1. Al3Ru2 in I4/mmm, #139, Ga impurity, rich limits set by the pure elements or spontaneous vacancies, ignoring other compounds: PBEsol on r2SCAN geometries (remark: the same calculation in r2SCAN missed its lab check; this route is in doubt) Q (V_Ru mechanism, equilibrium, Ru-rich, from the most stable site) 7.57 eV, Ru-rich equilibrium activation enthalpy of diffusion via V_Al, with its most stable site as the zero of energy 2.83 eV, Al-rich equilibrium activation enthalpy of diffusion via V_Ru, with its most stable site as the zero of energy 3.64 eV, Q (V_Al mechanism, equilibrium, Al-rich, from the most stable site) 4.49 eV